DFT results

initially clean W(110) with 4.7 H atoms added per nm², recoil ejection of W from the surface, W launched straight out along the surface normal, 10×W-W + 2×W-H bonds, 1.11 Å under the highest atom, A = 0.85 nm², T = 0 K; r²SCAN; mean tungsten-tungsten bond length to the surface before the kick 2.90 angstrom; mean length of its W–H bonds with the surface prior to the kick 1.96 angstrom; initial Bader charge of the W recoil atom 0.22 e; mean Bader charge ⟨q_H⟩ of its bonding partners before the recoil -0.43 e; mean Bader charge ⟨q_W⟩ of its bonding partners before the recoil 0.08 e